Computed values

At the a calculation of effective masses (r2SCAN on HSE06+D3's structure, without spin-orbit coupling) level, indium telluride chloride (Pnnm) shows an average effective mass of holes of 0.97 m0, a conduction-band density of states effective mass of 0.26 m0, a m*_e along the lightest axis of 0.18 m0, an effective electron mass m_n* in the direction of largest mass of 0.38 m0, an energy of the next band above the CBM at the same k-point, relative to the CBM of 0.49 eV and a valence-band DOS effective mass of 1.87 m0. At the r2SCAN+rVV10, averaged at 300 K level, Mn2I3Br (P3m1) shows an average effective mass of holes of 1.63 m0. According to a calculation of effective masses (r2SCAN on HSE06's structure, without spin-orbit coupling), Ga3AlO6 (R3) has an average effective mass of holes of 2.09 m0, a conduction-band density of states effective mass of 0.30 m0, a m*_e along the lightest axis of 0.30 m0, an effective electron mass m_n* in the direction of largest mass of 0.31 m0, an energy of the next band above the CBM at the same k-point, relative to the CBM of 3.51 eV and a valence-band DOS effective mass of 6.68 m0. At the r2SCAN+rVV10, averaged at 300 K level, GaSe (C2/m) shows an average effective mass of holes of 0.81 m0. Experimentally, GaSe (phase not stated) has a hole mass of 0.5 m_e (density-of-states, approximate value, p-type, Hall constant). According to r2SCAN+D4, averaged at 300 K, Cl4O2WZn (Cm) has an average effective mass of holes of 2.70 m0. At the a calculation of effective masses (r2SCAN on HSE06's structure, without spin-orbit coupling) level, LaO6SbSn (R3) shows an average effective mass of holes of 2.17 m0, a conduction-band density of states effective mass of 0.43 m0, a m*_e along the lightest axis of 0.36 m0, an effective electron mass m_n* in the direction of largest mass of 0.48 m0, an energy of the next band above the CBM at the same k-point, relative to the CBM of 2.92 eV and a valence-band DOS effective mass of 4.65 m0. At the a calculation of effective masses (r2SCAN on HSE06's structure, without spin-orbit coupling) level, Mg2O10RbTa3 (P4/mmm) shows an average effective mass of holes of 1.77 m0, a conduction-band density of states effective mass of 1.66 m0, a m*_e along the lightest axis of 0.39 m0, an energy of the next band above the CBM at the same k-point, relative to the CBM of 0.00 eV, a valence-band DOS effective mass of 2.25 m0 and a minimum eigenvalue of the hole effective-mass tensor of 1.18 m0. According to r2SCAN+rVV10, averaged at 300 K, thallium bismuth disulfide (Fd-3m) has an average effective mass of holes of 0.19 m0. At the r2SCAN+rVV10, averaged at 300 K level, iodine(III) chloride (P-1) shows an average effective mass of holes of 1.96 m0. According to r2SCAN, averaged at 300 K, GaAcO3 (R-3c) has an average effective mass of holes of 1.33 m0. At the a calculation of effective masses (r2SCAN on HSE06's structure, without spin-orbit coupling) level, ilmenite NaSbO3 (R-3) shows an average effective mass of holes of 9.57 m0, a conduction-band density of states effective mass of 0.42 m0, a m*_e along the lightest axis of 0.37 m0, an effective electron mass m_n* in the direction of largest mass of 0.57 m0, an energy of the next band above the CBM at the same k-point, relative to the CBM of 3.41 eV and a valence-band DOS effective mass of 20.65 m0.